Computed values

## In3Ni2 in P-3m1
r²SCAN results
reflectance (450 nm): 49 %
reflectance (550 nm): 51 %
reflectance (633 nm): 53 %
reflectance (650 nm): 52 %

## Ga3AuCa3Ge2 in P-62m
r²SCAN results
reflectance (450 nm): 59 %
reflectance (550 nm): 62 %
reflectance (633 nm): 57 %
reflectance (650 nm): 57 %